Computed values

AuPt [P4/mmm], 1/1 superlattice
functional: vdW-DF2
ρλ along the c-axis: 13.09 10⁻¹⁶ Ω m²

ordered Ba$_{0.5}$Sr$_{0.5}$HfO$_3$ [R3], +0.75% shear deformation between [0001] and [11$\bar{2}$0]
functional: GGA-PBEsol
computed minimum direct energy gap: 4.537 eV

AsBiPSbSc$_4$ [P2/m]
functional: r2SCAN meta-GGA
average bond length from Sb to its 6 closest atoms: 2.825 Å
average bond length from P to its 6 closest atoms: 2.811 Å

SnSi7 [Pmm2], on the lattice of GeSi7
functional: GGA-PBEsol
average distance from each atom to its closest neighbor: 2.332 Å
avg. NN distance at the Sn site (4 neighbors): 2.506 Å

CdCu$_2$SSe$_3$Sn [Cm]
functional: r2SCAN meta-GGA
lowest zone-center optical phonon frequency (negative if imaginary): 50.30 cm⁻¹

Sr2GeO4 [I4/mmm], -1% biaxial strain in the (001) plane
functional: GGA-PBEsol
ε(0): 15

CaGaH$_5$ [P2$_1$]
functional: HSE06 hybrid DFT
remark: without LO-TO splitting
maximum zone-center phonon frequency (no LO-TO splitting): 1949 cm⁻¹

BrClCs$_2$I$_2$Mg [Immm]
functional: r2SCAN+D4
electron band mass: 0.41 mₑ

GaKTe$_2$ [I4/mcm]
functional: GGA-PBEsol
highest phonon frequency at q = 0 for the cell used in the calculation: 222.7 cm⁻¹

CuMnSe$_2$ [P$\bar{4}$m2]
functional: HSEsol
net magnetization: 1.0 μB per atom

CGeSi$_4$ [P3m1]
functional: GGA-PBEsol
ΔH$_f$: 0.3 eV/atom

Ca4PTe2Cl [I4/mmm]
functional: HSE06 hybrid DFT
computed electronic band gap: 2.5 eV

O$_{16}$Sn$_7$Zr [P1]
functional: r2SCAN meta-GGA
average bond length from Sn to its 7 closest atoms: 2.143 Å

NNd$_3$Sr [Pm$\bar{3}$m]
functional: GGA-PBEsol
ΔH$_f$: -0.4 eV/atom

211 MAX phase AlCTa$_2$, biaxially strained by +1.2% in the (10$\bar{1}$0) plane
functional: GGA-PBEsol
electronic density of states near the Fermi level (within about 0.2 eV): 0.346 states/eV per atom
elastic strain energy: 5.162 meV/atom
mean in-plane stress (negative in compression): 4.534 GPa

In$_2$Pb$_2$STe$_4$ [P$\bar{3}$m1]
functional: rev-vdW-DF2
ΔH$_f$: -0.4 eV/atom